Calculated properties

- orthorhombic Cd2ZnSe2S (Cmc21): r²SCAN+rVV10 mass density 5.31 g/cm³, formation energy ΔEcp relative to the most competing phases 22 meV per atom, cohesive energy per atom 2.92 eV per atom